At the ωB97X-D3(BJ) level, the gas-phase oxygen transfer Ru(cymene) + N2O → RuO(cymene) + N2 (cymene: p-cymene) shows a N-O distance (reacting bond in the second reactant) of 1.18 Å, a N-O Mayer bond order (reacting bond in the second reactant) of 1.74 and a Hirshfeld charge on the N at the reaction site in the second reactant of 0.22 e.
According to ωB97X-D3(BJ), the RC of CoCl2 + N2O -> CoOCl2 + N2 (gas-phase oxygen transfer) (quartet) has a N-O distance (bond that the reaction breaks) of 1.20 Å, a N-O Mayer bond order (bond that the reaction breaks) of 1.46, a Co-O distance (bond that the reaction forms) of 2.30 Å and a Co-O Mayer bond order (bond that the reaction forms) of 0.17.
At the ωB97X-D3(BJ) level, the OAT transition state for IrCl3 + N2O giving IrOCl3 + N2 in the gas phase (triplet path) shows a N-O distance (breaking bond) of 1.57 Å, a N-O Mayer bond order (breaking bond) of 0.61, a Ir-O distance (forming bond) of 1.87 Å and a Ir-O Mayer bond order (forming bond) of 0.98.
According to ωB97X-D3(BJ), the reactant complex of the gas-phase oxygen transfer NbHCp2 + N2O → NbH(O)Cp2 + N2 (triplet) has a N-O distance (bond that the reaction breaks) of 1.38 Å, a N-O Mayer bond order (bond that the reaction breaks) of 0.95, a Nb-O distance (bond that the reaction forms) of 2.09 Å and a Nb-O Mayer bond order (bond that the reaction forms) of 0.64.